Q: What does r²SCAN give for VPdPt in Cmcm, #63?
A: The mass density is 13.53 g/cm³, the decomposition energy (negative if stable) is -15 meV atom⁻¹, the crystal binding energy relative to isolated atoms is 5.32 eV per atom and the D(E_F) is 0.49 per eV per atom.

Task: estimate the r2SCAN+rVV10 result for Rb₂CaMgBi₂ in Pccm, #49.
Answer: mass density 4.69 g/cm³ and crystal binding energy relative to isolated atoms 2.54 eV per atom

Q: What does r2SCAN+rVV10 give for BeMn₂N₃ in I4̄m2, #119?
A: The mass density is 4.70 g/cm³, the decomposition energy (negative if stable) is 232 meV atom⁻¹, the crystal binding energy relative to isolated atoms is 4.76 eV per atom and the D(E_F) is 0.48 per eV per atom.

Task: estimate the r2SCAN+rVV10 result for CsUTiTe₅ in Pmma, #51.
Answer: mass density 6.52 g/cm³, decomposition energy (negative if stable) -26 meV atom⁻¹, crystal binding energy relative to isolated atoms 4.05 eV per atom and D(E_F) 0.29 per eV per atom

Q: What does r2SCAN+U give for CuFeO(AsO₄) in C2/c, #15?
A: The mass density is 4.95 g/cm³ and the decomposition energy (negative if stable) is 27 meV atom⁻¹.

Task: estimate the r²SCAN result for BaSc2OF6 in Amm2.
Answer: mass density 4.22 g/cm³ and crystal binding energy relative to isolated atoms 5.94 eV per atom

Q: What does GGA-PBE give for LaAuTe in P6̄2m, #189?
A: The mass density is 8.77 g/cm³, the decomposition energy (negative if stable) is 44 meV atom⁻¹ and the crystal binding energy relative to isolated atoms is 4.39 eV per atom.

Task: estimate the r2SCAN+U result for Sr₂FeTaO₆ in P4/mbm, #127.
Answer: mass density 6.73 g/cm³ and decomposition energy (negative if stable) 14 meV atom⁻¹

Task: estimate the r²SCAN result for YNi₄Si in Cmmm, #65.
Answer: mass density 7.32 g/cm³, decomposition energy (negative if stable) -55 meV atom⁻¹, crystal binding energy relative to isolated atoms 5.15 eV per atom and D(E_F) 0.59 per eV per atom

Task: estimate the r²SCAN result for NiBe₇C₂ in I4/mmm, #139 (NSP calculation).
Answer: mass density 3.25 g/cm³, crystal binding energy relative to isolated atoms 4.75 eV per atom and D(E_F) 0.11 per eV per atom

Task: estimate the GGA-PBE result for YOs₂P₂ in I4/mmm, #139.
Answer: mass density 11.01 g/cm³, decomposition energy (negative if stable) 73 meV atom⁻¹, crystal binding energy relative to isolated atoms 6.35 eV per atom and D(E_F) 0.36 per eV per atom

Task: estimate the r²SCAN result for Ca₂(O₂)₃ in R3̄c, #167.
Answer: mass density 2.95 g/cm³, decomposition energy (negative if stable) 155 meV atom⁻¹, crystal binding energy relative to isolated atoms 4.12 eV per atom and D(E_F) 0.29 per eV per atom

Q: What does r2SCAN+U give for tavorite-type LiCo(SO₄)F?
A: The mass density is 3.39 g/cm³ and the decomposition energy (negative if stable) is 6 meV atom⁻¹.

Measurements on ScRhSi2 (Pnma) find a density of 5.62 g/cm³ (ordered YZn3 type, from lattice constants, X-ray diffraction).
Q: What does r²SCAN give for ScRhSi2 in Pnma?
A: The mass density is 5.61 g/cm³, the crystal binding energy relative to isolated atoms is 5.65 eV per atom and the D(E_F) is 0.167 per eV per atom.

Q: What does r2SCAN+rVV10 give for BiCuSBr2 in Cmcm (no spin)?
A: The mass density is 6.58 g/cm³ and the crystal binding energy relative to isolated atoms is 3.07 eV per atom.

Task: estimate the r2SCAN+D4 result for MoSBr in F-43m.
Answer: mass density 5.57 g/cm³ and decomposition energy (negative if stable) -40 meV atom⁻¹

Q: What does r2SCAN+rVV10 give for TlVCl₂F in Cmcm, #63?
A: The mass density is 5.31 g/cm³, the decomposition energy (negative if stable) is 47 meV atom⁻¹ and the crystal binding energy relative to isolated atoms is 4.06 eV per atom.

Task: estimate the r2SCAN+U result for Sr2MnIrO6 in I4/m.
Answer: mass density 7.08 g/cm³ and D(E_F) 0.392 per eV per atom

Task: estimate the r²SCAN result for Cs₃Pb₃BiSb₂ in P3m1, #156.
Answer: mass density 6.13 g/cm³, decomposition energy (negative if stable) 18 meV atom⁻¹ and crystal binding energy relative to isolated atoms 2.42 eV per atom

Task: estimate the r2SCAN+rVV10 result for Cs2SnAs2 in Ibam.
Answer: mass density 4.52 g/cm³ and crystal binding energy relative to isolated atoms 2.83 eV per atom

Task: estimate the r2SCAN+rVV10 result for Rb2AgBiI6 in P-3m1.
Answer: mass density 4.96 g/cm³, decomposition energy (negative if stable) 33 meV atom⁻¹ and crystal binding energy relative to isolated atoms 2.54 eV per atom

Q: What does r2SCAN+rVV10 give for CoMnSe₂ in Pmc2₁, #26?
A: The mass density is 4.96 g/cm³ and the crystal binding energy relative to isolated atoms is 4.03 eV per atom.

Task: estimate the r2SCAN+rVV10 result for PrCdSb₂ in P4/nmm, #129.
Answer: mass density 7.57 g/cm³, decomposition energy (negative if stable) 54 meV atom⁻¹ and D(E_F) 0.58 per eV per atom

Task: estimate the r²SCAN result for LaRe₄As₁₂ in Im3̄, #204.
Answer: mass density 8.99 g/cm³, decomposition energy (negative if stable) 91 meV atom⁻¹, crystal binding energy relative to isolated atoms 4.24 eV per atom and D(E_F) 0.51 per eV per atom

Q: What does r²SCAN give for monoclinic CoV₂O₆?
A: The mass density is 4.23 g/cm³ and the crystal binding energy relative to isolated atoms is 5.70 eV per atom.

Task: estimate the r²SCAN result for Li2ZrN2 in P-3m1.
Answer: mass density 4.37 g/cm³, decomposition energy (negative if stable) -114 meV atom⁻¹ and crystal binding energy relative to isolated atoms 5.00 eV per atom

Task: estimate the r²SCAN result for CsGaSnTe4 in I222.
Answer: mass density 4.46 g/cm³, decomposition energy (negative if stable) -6 meV atom⁻¹ and crystal binding energy relative to isolated atoms 2.87 eV per atom

Q: What does r²SCAN give for Cu₃Mn₄F₁₄ in P3, #143?
A: The mass density is 4.38 g/cm³, the decomposition energy (negative if stable) is 55 meV atom⁻¹ and the crystal binding energy relative to isolated atoms is 4.15 eV per atom.

Task: estimate the r2SCAN+U result for Li₂CoO₃ in Fddd, #70.
Answer: mass density 4.22 g/cm³ and decomposition energy (negative if stable) -9 meV atom⁻¹

Q: What does PBE+U give for LiCrVF₆ in P312, #149?
A: The mass density is 3.69 g/cm³.

Q: What does r²SCAN give for BaZnBr₄ in P4̄2₁c, #114?
A: The mass density is 4.23 g/cm³, the decomposition energy (negative if stable) is 14 meV atom⁻¹ and the crystal binding energy relative to isolated atoms is 3.26 eV per atom.

Q: What does r2SCAN+rVV10 give for La3ZrSb5 in P63/mcm?
A: The mass density is 7.24 g/cm³, the decomposition energy (negative if stable) is -16 meV atom⁻¹, the crystal binding energy relative to isolated atoms is 4.88 eV per atom and the D(E_F) is 0.35 per eV per atom.